Computed values

crystal & space group & system & method & shortest Ni–Sn bond length at peak stress among bonds present in the unstrained crystal [Å] & max. Ni-Sn interatomic distance at max. stress (zero-strain neighbor list) [Å] & shortest interatomic distance d(Sn–Sn) at the highest stress for pairs that were neighbours before straining [Å] & largest separation of initially neighboring tin atoms at the highest stress reached [Å] & shortest interatomic distance d(Ni–Ni) at the highest stress for pairs that were neighbours before straining [Å] & largest separation of initially neighboring nickel atoms at the highest stress reached [Å] \\
\hline
Sn4Ni3 & C2/m & Ni3Sn4-type structure, axes b < c < a, β = 105°, in tension along [001], other stresses relaxed & r²SCAN & 2.55 & 3.07 & 3.1 & 3.10 & 2.7 & 2.80 \\